DFT results

Task: estimate the N12 result for a neutral vacant Sc site (Va_Sc) in ScNiAlO₄ (Imma, orthorhombic) (28-atom cell) (remark: not the ground state).
Answer: net spin magnetic moment per cell 5 μ_B and largest local magnetic moment (spin contribution) 0.929 μ_B

Task: estimate the PBEsol+SOC result for substitutional P on the Te site (P_Te) in Ag₂TeI₄ (I4/m, tetragonal) (1 in 4).
Answer: net spin magnetic moment per cell 0.992 μ_B, largest local magnetic moment (spin contribution) 0.345 μ_B and maximum absolute local orbital moment 0.001 μ_B

Q: What does MACE-MPA-0 (machine-learned potential) give for BaPt₂As₂ (I4/mmm, tetragonal)?
A: The c44 is 35.33 GPa, the Poisson's ratio νH in the Hill approximation is 0.345, the polycrystalline longitudinal elastic wave velocity vl is 3.484 km s⁻¹, the aggregate shear-wave velocity VS is 1.696 km s⁻¹ and the Debye temperature from elastic constants is 203.9 K.

Task: estimate the r2SCAN result for a (110)-oriented surface of YScAgZn (F-43m, cubic) (9.8 Å film).
Answer: electronic density of states near the Fermi level (within about 0.2 eV) 0.706 states/eV per atom

Task: estimate the PET-OMat-S (machine-learned potential) result for a (100)-oriented surface of Ag₃AsSe₄ (Pmn2₁, orthorhombic) (15.9 Å film).
Answer: surface energy γ 0.16 J m-2

Task: estimate the r2SCAN+rVV10 result for Cs2Cu2Cd2Se3S (Cm) (remark: doubtful: the cell and its end members may not have kept one structure).
Answer: ΔE_mix vs. Cmme CsCuCdSe₂ and Cmme CsCuCdS₂ 1.586 meV atom⁻¹

Q: What does PET-OMAD-S (machine-learned potential) give for Pt4As7N (R3)?
A: The B0 is 143 GPa.

Q: What does PBEsol give for substitutional Y on the Zr site (Y_Zr) (15-fold site) in Zr₃Pd₂Zn₇ (C2/m, monoclinic) (1 in 9)?
A: The electronic density of states near the Fermi level (within about 0.4 eV) is 0.795 states/eV per atom.

Task: estimate the r2SCAN+D3(BJ) result for a neutral native As interstitial (Asᵢ) in RbNaPtAs₂ (C2/c, monoclinic) (30-atom cell, from the pure elements).
Answer: formation energy 1.01 eV

Q: What does rVV10 give for a two-dimensional crystal of InGa₅Te₄S₂ (Cm, monoclinic) (3 layers)?
A: The effective mass of electrons is 0.32 m₀.

Task: estimate the PET-OMAD-S (machine-learned potential) result for substitutional In on the Pb site (In_Pb) (site 4 of 4) in Pb₄Sn₃Se₂Te₅ (Cm, monoclinic) (1 in 12).
Answer: energy of substitution 0.18 eV

Task: estimate the r2SCAN+SOC result for a (100)-oriented surface of SrV₃O₈ (C2/m, monoclinic) (4.3 Å film).
Answer: conduction band minimum below the vacuum level 5.60 eV